First-principles data

| Crystal | Symmetry | Case | Method | Result |
|---|---|---|---|---|
| AgGaGeSe4 | No. 82 | +1.2% strain applied along the [100] axis | r2SCAN+D3(BJ)-ATM | strain energy E_s 0.375 meV/atom; σ_uniaxial (tensile > 0) 0.403 GPa |
| CuAgB2S2Se2 | No. 5 | under biaxial strain of +1.6% in the (010) plane, other dimensions fixed | r²SCAN | strain energy E_s 5.408 meV/atom; mean in-plane stress (negative in compression) 3.155 GPa |